DFT results

- cassiterite (SnO2): Boltzmann transport at a constant relaxation time (r2SCAN's bands fitted to HSE06's, with spin-orbit coupling) n-type power factor anisotropy at 600 K (best-axis peak over worst-axis value at the same doping) 1.2, p-type power factor anisotropy at 600 K (best-axis peak over worst-axis value at the same doping) 1.2, p-type Fermi surface complexity factor Nv*K* (10²¹ cm⁻³, 600 K) 0.8